Simulation summary

With harmonic transition-state theory on r2SCAN+rVV10//rev-vdW-DF2, we obtain for the reaction Al(CH3CH(CH2)CH3)(N(CH3)2)* → Al(CH3CH(CH2)CH3)* + N(CH3)2* on Al-terminated γ-TiAl(110) (remark: the same calculation in rev-vdW-DF2 missed its lab check on barriers; the slab's lower magnetic state isn't used) a log₁₀ of the forward rate constant k_f (s⁻¹) at 200 °C of 4.6, a log₁₀ of the forward rate constant k_f (s⁻¹) at 300 °C of 6.1, a log₁₀ of the forward rate constant k_f (s⁻¹) at 400 °C of 7.2 and a log₁₀(k_−1/s⁻¹), reverse step, per site with θ = 1 for each reacting adsorbate, T = 300 °C of 8.1.
With optB88-vdW//r2SCAN+rVV10, we obtain for an inhibitor layer of HCOOH (bound by HCOOH → CHO2* + ½ H2) on bare Ru(0001) (1.57 nm² cell) (remark: r2SCAN+rVV10 missed its lab check on layers' densities and losses) a saturation density of molecules, until sites are exhausted or further molecules bind over 1.2 eV more weakly than the first of 7.6 molecules per nm².
With r2SCAN+rVV10, we obtain for a surface Hf atom (bonded to 6 O, and to N of the adsorbate; 0.9 Å below the adsorbate-free surface's top heavy atom) beside reacted SiMe2(NMe2)2 (split into C4H12NSi (on Hf and O) and C2H6N (on Hf)) on bare, unpassivated (-111) surface of the monoclinic polymorph of HfO2 (adsorbate coverage of 0.76 per nm²) (remark: other products may be lower) a shortest Hf–O bond length of 2.04 Å, a maximum Hf–O bond length of 2.25 Å and a length of the Hf-N bond to the adsorbed species of 2.50 Å.
With optB88-vdW//rev-vdW-DF2, we obtain for SiClF adsorbed on Ru/Si-terminated CsCl-type RuSi(110) (remark: the same calculation in rev-vdW-DF2 missed its lab check) a formation energy (gas-phase reference states: HF, SiH4, HCl, H2) of -3.08 eV.
With scalar-relativistic r2SCAN, we obtain for a pair of neutral As and Kr atoms in vacuum (lowest electronic state located, positive if the negative end points away from Kr) a dipole moment at a separation of 3.5 Å of 0.24 D and a dipole moment at a separation of 3.75 Å of 0.13 D.
Calculations on a Si₂O≡Si• defect at the SiO2/Si0.75Ge0.25(001) interface, Si0.75Ge0.25 pseudomorphic to Si (0.7 Å into the Si0.75Ge0.25 from interface 2, total charge +1, reaction: among the atoms of Si-H + H on an anion, a step that breaks O-H and forms H-H) with HSE (remark: one path at one site in one model; the H2 is bound to the site; this method missed its lab check) yield an initial-state energy relative to an isolated neutral dangling bond, gas-phase H2 and a hole at the valence-band maximum of Si0.75Ge0.25 of -0.01 eV and a final-state energy E_FS measured from the separated neutral dangling bond, gas-phase H2 and hole at the top of the Si0.75Ge0.25 valence band of 0.14 eV.
Calculations on the reaction Si-O + H2O → Si-OH + H-O of one molecule with one Si-O bond in carbon-doped oxide (SiCOH) with one CH3 per Si (amorphous Si22C22O33H66 model) (at one 1.65 Å bond picked for a low transition state and for a low product, with the attacked Si bonded to 3 O and 1 C, and the leaving O to 2 Si at an angle of 128° to the bond, with the molecule beside it, before it reacts) with r2SCAN+rVV10 (remark: the glass is a bond-switching model) yield an internuclear distance r between the attacked silicon and the leaving oxygen of 1.64 Å, a Si···O separation of the attacked centre and the guest molecule's O of 3.96 Å, a distance d(O–H) between the molecule's O and the H being transferred of 0.97 Å and a d(O_leaving–H_transferred) of 3.51 Å.
Calculations on the reaction AsH3 → AsH2* + H* (opening one of the surface's Si-O bonds) on SiO2 (amorphous, dried, strained exposed Si, 1.4 free OH/nm²) (lateral cell area: 1.45 nm²) with HSE06-D3(BJ)//r2SCAN+rVV10 (remark: r2SCAN+rVV10 missed its lab check on barriers; one patch of a glass that a learned potential made; the slab has a lower form) yield a barrier height measured from the adsorbed state of 1.34 eV and a TS energy relative to separated reactants of 0.83 eV.
With r2SCAN+rVV10//rev-vdW-DF2, we obtain for the surface reaction AlH2_ads → AlH_ads + H_ads on single-crystal Cu(111) (remark: the same calculation in rev-vdW-DF2 missed its lab check) an E_a from the adsorbed reactant of 0.06 eV.
Calculations on an O atom (in C4H10AlO; bonded to C and Al, and to Si of the surface) of reacted AlMe2(OiPr) (split into C4H10AlO (on Co and Si) and CH3 (on Si)) on pristine CoSi2(111) terminated by a complete Si–Co–Si triple layer (adsorbate coverage of 0.91 per nm²) with RPBE ΔSCF on r2SCAN+rVV10 geometries (remark: not checked against measurements; other products may be lower) yield a core-level O 1s binding-energy shift (relative to O bonded to C and Al in gaseous AlMe2(OiPr), after adding the adsorbate-free surface's work function) of 0.73 eV.
Calculations on Cr at an interstitial site in α-gallium(III) nitride (lowest-energy state along the hop path) with r²SCAN (remark: not checked against measurements) yield a defect relaxation volume in charge state +3 at E_F = E_VBM of 12.9 Å^3 and a relaxation volume in charge state +3 with the Fermi level at the conduction band minimum of 30.0 Å^3.
With LC-ωPBE-D3(BJ)/SMD//B3LYP-D4, we obtain for HF2⁻-induced splitting of Si(OH)F2-OSiH3 (SiO2 model cluster) at its Si–O bond under aqueous conditions (4 extra explicit H2O, [etchant] = 1 M, associative pathway) (remark: this method missed its lab check; in ωB97M-V/SMD it lies below a neighboring minimum, so is no barrier from that side) a Gibbs free energy of TS3 (H transfer) relative to the separated reactants at 25 °C of -1.4 kJ/mol.
With r2SCAN on r2SCAN+rVV10 geometries, we obtain for one NH3 molecule in amorphous SiN:H containing 20 at.% hydrogen (modeled as Si44N62H26) (at one supercell's bottleneck, ringed by 6 Si and 6 N atoms and centred 2.03 Å from the nearest atom of the empty host, with a closest H–N contact of 1.49 Å) (remark: not checked against measurements; the glass is a bond-switching model; for the intact gas, which may also react with the glass; a lower path may be missing) a permeation barrier (highest point on the lowest-barrier path through the glass, relative to the free gas) of 2.07 eV and a bottleneck energy of the easiest diffusion path through the glass, relative to the most stable site of 2.58 eV.
Calculations on an O atom (bonded to 3 Hf at 1.96 to 2.19 Å; 2.2 Å into the amorphous HfO2 from the interface) in a stack of HfO2/Si(001) interface with HSE06 ΔSCF (remark: atoms' shifts narrowly missed their lab check; one small model of the interface) yield a ΔE_B(O 1s) referenced to the average line position inside the a-HfO2 layer of -0.28 eV.
Calculations on the gas-phase dissociative electron attachment e⁻ + AlMe2F → AlMe2 + F⁻ with ωB97M-V//ωB97X-D3(BJ) (remark: not checked against measurements) yield a 0 K thermochemical threshold energy of 3.64 eV.
With HSE06 on r2SCAN+rVV10 geometries, we obtain for a substrate-free film with 6 layers of cations cut parallel to (100) from a theta-phase Al2O3 crystal (C2/m) (indexed with a = 11.8 Å, b = 2.9 Å, c = 5.6 Å, no adsorbates) (remark: not checked against measurements; the k-mesh can miss a band edge) a mean electron affinity χ of the two faces, referenced to the bulk conduction band minimum of 1.20 eV.